O2 on 1 ML Ru/Pt(111) at an oxygen coverage of 1/2 ML was studied in r²SCAN (VASP), where its O2 dissociation barrier equals 0.00 eV, its O2 dissociative adsorption energy equals -4.48 eV and its work function before O2 arrives equals 5.84 eV. Within HSE06 (VASP, on a learned potential's structure, repeats: 2x2x1, spin orbit: False), the Si⁰ → Si³⁺ → O diffusion pathway of Ga at the Si(110)/SiO2 interface (model E, entry 2, Si–Si = 2.30 Å, Si–O–Si = 121°, charge state +1) is found to have a formation energy relative to the atom in crystalline Si and a host with the same charge of -0.8 eV.